First-principles data

* AgCuGe4N6 (space group No. 38): r²SCAN+rVV10 density ρ 6.106 g/cm³, average distance from each atom to its closest neighbor 1.899 Å, lattice parameter a 36.14 Å, unit-cell parameter b 3.125 Å, cell parameter along the c axis 5.257 Å, mean bond length between the Ge site and its 2 nearest neighbours 2.032 Å
* Ni3CoY2Si4 (space group No. 115), +0.5% biaxial strain in the (100) plane: PET-OMat-S (machine-learned potential) volume per atom 14.8 Å^3/atom
* Zn2PbSeTe2 (space group No. 156), at 2 GPa: TPSSh calculated smallest valence-to-conduction band gap at the same k-point 1.237 eV
* Ni (space group No. 166): PET-OMat-S (machine-learned potential) C44 64.27 GPa, isotropic Poisson ratio (VRH) 0.321, polycrystalline longitudinal sound velocity 5.917 km s⁻¹, aggregate shear-wave velocity VS 3.036 km s⁻¹, Debye temperature (elastic) 458.1 K [expt.: Ni (Fm-3m): longitudinal speed of sound 5700 m/s, or 5.7 km/s (293 K), transverse speed of sound 3000 m/s (298 K); Ni (fcc, Fm-3m): Debye temperature 450 K; Ni (phase not stated): Poisson's ratio 0.31 (commercially pure, 99.5% Ni)]
* Co8MoWTi2 (space group No. 156), +5.4% shear strain between [0001] and [1-100]: EAM (force field) strain energy per atom 5.949 meV per atom, shear stress component 2.714 GPa
* Pt2Fe3 (space group No. 164): DFT (LDA) net spin moment 1.95 μB per atom
* AlAgRu3W3 (space group No. 25): PET-MAD-S 1.6 (machine-learned potential) (remark: without LO-TO splitting) ω_max(Γ) 360 cm⁻¹
* Ga6Se3S2 (space group No. 166): PET-OMat-S (machine-learned potential) bulk modulus B0 42 GPa
* MnZrGe (space group No. 139), +0.75% uniaxial strain along [001]: DFT (LDA) density of states within about 0.2 eV of the Fermi energy 0.831 states/eV per atom, spin polarization P close to the Fermi level 37.65 %, largest local magnetic moment (spin contribution) 1.282 μB
* In2Te (space group P63/mmc), on the lattice of In2Se: DFT-HSE06 calculated bandgap energy 0.00 eV
* Mn8CrVTi6 (space group No. 139): DFT-r2SCAN bulk modulus B0 212 GPa
* URb2O4 (space group No. 139): DFT-r2SCAN (remark: without LO-TO splitting) ω_max(Γ) 675 cm⁻¹
* Ni3RuV2 (space group No. 123): DFT-PBEsol C33 360.7 GPa, C44 153.6 GPa, isotropic Poisson ratio (VRH) 0.307, polycrystalline longitudinal sound velocity 6.590 km s⁻¹, aggregate shear-wave velocity VS 3.477 km s⁻¹, Debye temperature (elastic) 510.7 K
* In3Ga2N5 (space group No. 139): DFT (LDA) calculated bandgap energy 0.00 eV
* CF4 phase II: PBEsol+D3(BJ) average electron effective mass 2.45 m_e
* Al5InAs5Sb (space group No. 8): MACE-MPA-0 (machine-learned potential) formation enthalpy -0.37 eV/atom